Within ωB97M-V//r²SCAN+rVV10, methoxo(methyl)bis(methylcyclopentadienyl)hafnium adsorbed on a full inhibitor layer of (dimethylamino)trimethylsilane (bound by SiMe3(NMe2) + H* → SiC3H9* + C2H7N; 2.8 per nm²) on amorphous SiO₂ with 4.1 OH per 100 Å² of surface (1.45 nm² cell) (remark: not checked against measurements; one patch of a glass that a learned potential made; the slab has a lower form) is found to have an energy of molecular adsorption, with negative values meaning bound of -0.84 eV.
Within optB88-vdW//r²SCAN+rVV10, tricarbonyl(trimethylenemethane)ruthenium adsorbed on a full inhibitor layer of ethanol (bound by EtOH → C2H5O* + ½ H2; 5.9 per nm²), less one molecule per cell, on bare Mo(110) (1.54 nm² cell) (remark: not checked against measurements; it binds more strongly between the inhibitors; the reference layer relaxed to a lower form) is found to have an energy of molecular adsorption, with negative values meaning bound of -0.34 eV.
Within r²SCAN+rVV10, HfCl4 adsorbed on bare Cu(111) (0.88 nm² cell) is found to have an energy of molecular adsorption, with negative values meaning bound of -1.24 eV.
Within rev-vdW-DF2//r²SCAN+rVV10, HfCl4 adsorbed on a full inhibitor layer of butylamine (bound by BuNH2 → C4H10N* + ½ H2; 2.5 per nm²), less one molecule per cell, on bare Ru(0001) surface (1.57 nm² cell) (remark: not checked against measurements) is found to have an energy of molecular adsorption, with negative values meaning bound of -2.54 eV.
Within HSE06-D3(BJ)//r²SCAN+rVV10, tricarbonyl(trimethylenemethane)ruthenium adsorbed on a full inhibitor layer of dichlorodimethylsilane (bound by SiMe2Cl2 + H* → SiC2H6Cl* + HCl; 2.6 per nm²), less one molecule per cell, on a-Si₃N₄ surface bearing 4.3 NH₂ groups and 4.3 NH groups per nm² (1.16 nm² cell) (remark: not checked against measurements; one patch of a glass that a learned potential made; the slab has a lower form) is found to have an energy of molecular adsorption, with negative values meaning bound of -0.62 eV.
Within optB88-vdW//r²SCAN+rVV10, MoOF4 adsorbed on hydroxylated monoclinic ZrO2(-111), with 4.5 bridging OH per nm² (1.33 nm² cell) (remark: not checked against measurements; includes a rearrangement of the surface) is found to have an energy of molecular adsorption, with negative values meaning bound of -2.73 eV.
Within r²SCAN+rVV10, N,N-dimethylaniline adsorbed on amorphous HfO₂ with 6.7 OH per 100 Å² of surface (1.19 nm² cell) (remark: not checked against measurements; one patch of a glass that a learned potential made) is found to have an energy of molecular adsorption, with negative values meaning bound of -1.23 eV.
Within rev-vdW-DF2//r²SCAN+rVV10, bis(tert-butylimido)bis(dimethylamido)molybdenum adsorbed on a full inhibitor layer of acetylacetone (enol) (bound by Hacac + OH* → C5H7O2* + H2O; 3.6 per nm²), less one molecule per cell, on amorphous Al₂O₃ with 7.2 OH per 100 Å² of surface (1.11 nm² cell) (remark: not checked against measurements; crowded by its periodic images; one patch of a glass that a learned potential made; the slab has a lower form) is found to have an energy of molecular adsorption, with negative values meaning bound of -0.92 eV.
(2,4-dimethylpentadienyl)(ethylcyclopentadienyl)ruthenium adsorbed on a full inhibitor layer of aniline (bound by aniline → C6H6N* + ½ H2; 4.5 per nm²), less one molecule per cell, on bare TiN(100) (1.78 nm² cell) was studied in optB88-vdW//r²SCAN+rVV10 (remark: not checked against measurements; its electronic state is in doubt), where its energy of molecular adsorption, with negative values meaning bound equals -0.95 eV.
Within optB88-vdW//r²SCAN+rVV10, bis(tert-butylimido)bis(dimethylamido)molybdenum adsorbed on a full inhibitor layer of bis(dimethylamino)dimethylsilane (bound by SiMe2(NMe2)2 → SiC4H12N* + C2H6N*; 1.3 per nm²), less one molecule per cell, on bare W(110) surface (1.48 nm² cell) (remark: not checked against measurements) is found to have an energy of molecular adsorption, with negative values meaning bound of -1.25 eV.
Within optB88-vdW//r²SCAN+rVV10, bis(ethylcyclopentadienyl)ruthenium adsorbed on a full inhibitor layer of butanethiol (bound by BuSH + OH* → C4H9S* + H2O; 3.1 per nm²), less one molecule per cell, on amorphous Ta₂O₅ with 4.7 OH per 100 Å² of surface (1.27 nm² cell) (remark: not checked against measurements; one patch of a glass that a learned potential made; the slab has a lower form) is found to have an energy of molecular adsorption, with negative values meaning bound of -1.70 eV.